1. hafnium palladium selenide (HfPd2Se6) (space group C2/m), same cell size and shape as PtPd2Se6: r²SCAN+rVV10 density of states within about 0.2 eV of the Fermi level 0.350 states/eV per atom
2. intermetallic V5W2 (space group R-3m): GGA-PBEsol density of states within about 0.2 eV of the Fermi level 1.255 states/eV per atom
3. intermetallic HfZnGa (space group P63/mmc): LDA density of states within about 0.2 eV of the Fermi level 0.363 states/eV per atom
4. yttrium nickel silicide (Y2Ni5Si2) (space group P4/mmm): r²SCAN density of states within about 0.2 eV of the Fermi level 0.498 states/eV per atom, shear modulus (Hill average) 52.07 GPa, Young's modulus (Hill average) 138.3 GPa, elastic constant C11 200.9 GPa, elastic constant C12 80.16 GPa, elastic constant C13 116.8 GPa
5. intermetallic Hf5CoZn4 (space group P4/mmm): LDA density of states within about 0.2 eV of the Fermi level 0.489 states/eV per atom
6. Ti3AuIn2 (space group P4/mmm): r²SCAN density of states within about 0.2 eV of the Fermi level 0.857 states/eV per atom
7. Rh3Ni7 (space group C2/m), +2% biaxial strain in the (100) plane: vdW-DF-cx density of states within about 0.2 eV of the Fermi level 1.711 states/eV per atom, spin polarisation near the Fermi level -36.64 %, largest spin moment on one atom 0.688 μB
8. Ru2NiGeSi2 (space group P4/mmm): optB86b-vdW density of states within about 0.2 eV of the Fermi level 0.371 states/eV per atom, shear modulus (Hill average) 73.90 GPa, Young's modulus (Hill average) 199.0 GPa, elastic constant C11 342.1 GPa, elastic constant C12 139.1 GPa, elastic constant C13 152.6 GPa